{"formula": "amorphous indium gallium zinc oxide with an atomic ratio of In:Ga:Zn = 1:1:2", "case": "In atom (bonded to 6 O; 3.15 Å from the defect) at an O vacancy with one H 3.1 Å away (charge -1; as H on metal; the missing O was bonded to 1 In, 1 Ga and 2 Zn; the metals nearest to the vacant site are In at 1.7 Å, In at 2.1 Å, Zn at 2.2 Å, Ga at 2.7 Å and Zn at 3.2 Å)", "xc": "LAK on r²SCAN geometries", "remark": "such values missed their lab check, which had only other elements; a learned potential made the glass; metals trap two of the electrons, and in HSE06 such forms are almost never as stable as charge +1; includes a lasting rearrangement of the glass", "quadrupole coupling C_Q of ¹¹⁵In [MHz]": -267}
{"formula": "a-InZnO (In:Zn = 2:1)", "case": "In atom (neighbours O at 2.10, 2.12, 2.15, 2.29 and 2.58 Å; H at 1.99 Å; nearest metal In at 3.25 Å; 1.99 Å from the defect) at interstitial H (charge -1; as H on metal; nearest metals In at 2.0 Å, In at 2.1 Å, In at 2.8 Å, In at 3.0 Å and Zn at 3.0 Å)", "xc": "HSE06 on r²SCAN geometries", "remark": "such values missed their lab check, which had only other elements; a learned potential made the glass; usually not the lowest form at this charge; includes a lasting rearrangement of the glass", "quadrupole coupling C_Q of ¹¹⁵In [MHz]": 247, "field-gradient asymmetry η": 0.44}
{"formula": "a-InZnO (In:Zn = 1:3)", "case": "In atom (bonded to 5 O; 3.65 Å from the defect) at an O vacancy holding one H (charge +1; as H on metal; the missing O was bonded to 4 Zn; nearest metals Zn at 1.9 Å, Zn at 2.0 Å, Zn at 2.1 Å, Zn at 2.7 Å and Zn at 3.4 Å)", "xc": "HSE06 on r²SCAN geometries", "remark": "such values missed their lab check, which had only other elements; a learned potential made the glass", "quadrupole coupling C_Q of ¹¹⁵In [MHz]": -139}
{"formula": "amorphous indium gallium zinc oxide with an atomic ratio of In:Ga:Zn = 3:1:2", "case": "In atom (bonded to 6 O; 2.83 Å from the defect) at interstitial H (charge -1; as H on metal; nearest metals Zn at 1.7 Å, In at 1.8 Å, In at 2.8 Å, In at 2.8 Å and Ga at 3.4 Å)", "xc": "r²SCAN", "remark": "such values missed their lab check, which had only other elements; a learned potential made the glass; usually not the lowest form at this charge", "quadrupole coupling C_Q of ¹¹⁵In [MHz]": -210, "field-gradient asymmetry η": 0.45}
{"formula": "a-InZnO (In:Zn = 1:2)", "case": "In atom (bonded to 4 O; to 5 O without the defect; 3.27 Å from the defect) at an O vacancy holding two H (charge +2; as one H on metal and a hydroxyl; the missing O was bonded to 2 In and 2 Zn; nearest metals Zn at 1.9 Å, In at 2.4 Å, Zn at 2.7 Å, In at 2.7 Å and Zn at 3.1 Å)", "xc": "r²SCAN", "remark": "such values missed their lab check, which had only other elements; a learned potential made the glass", "quadrupole coupling C_Q of ¹¹⁵In [MHz]": 268, "field-gradient asymmetry η": 0.74}
{"formula": "a-InZnO (In:Zn = 5:1)", "case": "In atom (bonded to 5 O; 2.32 Å from the defect) at an O vacancy holding two H (charge +2; as one H on metal and a hydroxyl; the missing O was bonded to 3 In; nearest metals In at 2.0 Å, In at 2.1 Å, In at 2.3 Å, Zn at 3.4 Å and In at 3.6 Å)", "xc": "r²SCAN", "remark": "such values missed their lab check, which had only other elements; a learned potential made the glass", "quadrupole coupling C_Q of ¹¹⁵In [MHz]": 386, "field-gradient asymmetry η": 0.54}
{"formula": "amorphous In-Ga oxide (In:Ga = 2:1)", "case": "In atom (bonded to 6 O; 3.49 Å from the defect) at an O vacancy holding one H (charge -1; as H on metal; the missing O was bonded to 4 In; nearest metals In at 2.1 Å, In at 2.2 Å, In at 2.3 Å, In at 2.4 Å and Ga at 2.7 Å)", "xc": "HSE06 on r²SCAN geometries", "remark": "such values missed their lab check, which had only other elements; a learned potential made the glass; it may ionize in a larger cell; metals trap two of the electrons, and in HSE06 such forms are almost never as stable as charge +1; the sign means little, as η is near 1", "quadrupole coupling C_Q of ¹¹⁵In [MHz]": -99}
{"formula": "amorphous In-Ga-Zn oxide (In:Ga:Zn = 10:1:1)", "case": "In atom (neighbours O at 2.03, 2.07, 2.14, 2.21 and 2.28 Å; nearest metal In at 3.08 Å; 2.16 Å from the defect) at an O vacancy (charge +2; the missing O was bonded to 4 In; nearest metals In at 2.1 Å, In at 2.2 Å, In at 2.5 Å, In at 2.6 Å and Zn at 3.4 Å)", "xc": "HSE06 on r²SCAN geometries", "remark": "such values missed their lab check, which had only other elements; a learned potential made the glass", "quadrupole coupling C_Q of ¹¹⁵In [MHz]": -339, "field-gradient asymmetry η": 0.67}
{"formula": "amorphous indium gallium zinc oxide with an atomic ratio of In:Ga:Zn = 3:1:1", "case": "In atom (bonded to 5 O; 3.23 Å from the defect) at an O vacancy (charge +2; the missing O was bonded to 2 In, 1 Ga and 1 Zn; nearest metals Zn at 2.3 Å, In at 2.5 Å, In at 2.7 Å, Ga at 2.9 Å and In at 3.1 Å)", "xc": "r²SCAN", "remark": "such values missed their lab check, which had only other elements; a learned potential made the glass", "quadrupole coupling C_Q of ¹¹⁵In [MHz]": 143, "field-gradient asymmetry η": 0.27}
{"formula": "amorphous indium gallium zinc oxide with an atomic ratio of In:Ga:Zn = 2:1:3", "case": "In atom (bonded to 6 O; 3.98 Å from the defect) at an O vacancy (charge +2; the missing O was bonded to 3 In and 1 Ga; nearest metals In at 2.2 Å, In at 2.3 Å, In at 2.5 Å, Ga at 2.6 Å and Ga at 3.1 Å)", "xc": "r²SCAN", "remark": "such values missed their lab check, which had only other elements; a learned potential made the glass", "quadrupole coupling C_Q of ¹¹⁵In [MHz]": 198, "field-gradient asymmetry η": 0.39}
{"formula": "amorphous indium gallium zinc oxide with an atomic ratio of In:Ga:Zn = 2:1:1", "case": "In atom (bonded to 6 O; 2.68 Å from the defect) at an O vacancy holding two H (charge +2; as one H on metal and a hydroxyl; the missing O was bonded to 1 In, 2 Ga and 1 Zn; nearest metals Ga at 1.7 Å, Zn at 2.0 Å, In at 2.2 Å, Ga at 2.9 Å and In at 3.8 Å)", "xc": "HSE06 on r²SCAN geometries", "remark": "such values missed their lab check, which had only other elements; a learned potential made the glass", "quadrupole coupling C_Q of ¹¹⁵In [MHz]": -207}
{"formula": "amorphous In-Ga oxide (In:Ga = 1:1)", "case": "In atom (bonded to 5 O; 3.86 Å from the defect) at interstitial H (charge -1; as H on metal; nearest metals Ga at 1.7 Å, In at 1.8 Å, Ga at 2.7 Å, In at 3.1 Å and Ga at 3.3 Å)", "xc": "r²SCAN", "remark": "such values missed their lab check, which had only other elements; a learned potential made the glass; usually not the lowest form at this charge; includes a lasting rearrangement of the glass", "quadrupole coupling C_Q of ¹¹⁵In [MHz]": 325, "field-gradient asymmetry η": 0.07}
{"formula": "amorphous In2O3", "case": "In atom (bonded to 5 O; 3.23 Å from the defect) at an O vacancy holding two H (charge +2; as one H on metal and a hydroxyl; the missing O was bonded to 3 In; nearest metals In at 2.2 Å, In at 2.3 Å, In at 2.4 Å, In at 3.2 Å and In at 3.2 Å)", "xc": "HSE06 on r²SCAN geometries", "remark": "such values missed their lab check, which had only other elements; a learned potential made the glass", "quadrupole coupling C_Q of ¹¹⁵In [MHz]": -276}
{"formula": "a-InGaO (In:Ga = 3:1)", "case": "In atom (bonded to 5 O; 2.83 Å from the defect) at an O vacancy holding one H (charge +1; as H on metal; the missing O was bonded to 3 In; nearest metals In at 2.2 Å, In at 2.5 Å, In at 2.6 Å, In at 2.8 Å and Ga at 3.0 Å)", "xc": "r²SCAN", "remark": "such values missed their lab check, which had only other elements; a learned potential made the glass", "quadrupole coupling C_Q of ¹¹⁵In [MHz]": 203, "field-gradient asymmetry η": 0.84}
{"formula": "amorphous indium gallium zinc oxide with an atomic ratio of In:Ga:Zn = 2:1:2", "case": "In atom (bonded to 4 O; 3.86 Å from the defect) at an O vacancy holding two H (charge 0; as two H on metals; the missing O was bonded to 3 In and 1 Zn; nearest metals In at 2.0 Å, Zn at 2.1 Å, In at 2.2 Å, In at 2.3 Å and Zn at 3.6 Å)", "xc": "r²SCAN", "remark": "such values missed their lab check, which had only other elements; a learned potential made the glass", "quadrupole coupling C_Q of ¹¹⁵In [MHz]": -224, "field-gradient asymmetry η": 0.87}
{"formula": "amorphous In-Zn oxide (In:Zn = 1:1)", "case": "In atom (bonded to 6 O; 3.97 Å from the defect) at an O vacancy holding two H (charge 0; as two H on metals; the missing O was bonded to 3 In; nearest metals In at 1.9 Å, In at 2.3 Å, In at 2.4 Å, Zn at 3.2 Å and Zn at 3.3 Å)", "xc": "HSE06 on r²SCAN geometries", "remark": "such values missed their lab check, which had only other elements; a learned potential made the glass; includes a lasting rearrangement of the glass", "quadrupole coupling C_Q of ¹¹⁵In [MHz]": 116}